crystal, system, method, remark, result
CH3CH(CH3)OH* → CH3CH(CH3)O* + H* on Cp-precovered Ru(0001) (1.9 Cp/nm²), 1.59 nm² cell, harmonic transition-state theory on r²SCAN+rVV10//rev-vdW-DF2, "the same calculation in rev-vdW-DF2 missed its lab check on clean surfaces' barriers; may be too fast, as any rise to the separated fragments isn't counted", log10 of the forward rate constant in s⁻¹ (200 °C) 8.7; log10 of the forward rate constant in s⁻¹ (300 °C) 9.4; log10 of the forward rate constant in s⁻¹ (400 °C) 10.0
elementary step cod* + O* → cyclo[CCH2CH2CHCHCH2CH2CH]* + OH* on the Ir(100) surface, "cod: 1,5-cyclooctadiene", harmonic transition-state theory on rev-vdW-DF2, this method missed its lab check on barriers, "log10 of the forward rate constant in s⁻¹ (200 °C, per site at unit coverages) 6.1; log10 of the forward rate constant in s⁻¹ (300 °C, per site at unit coverages) 7.2; log10 of the forward rate constant in s⁻¹ (400 °C, per site at unit coverages) 8.1; log10 of the backward rate constant in s⁻¹ (300 °C, per site at unit coverages) 4.7"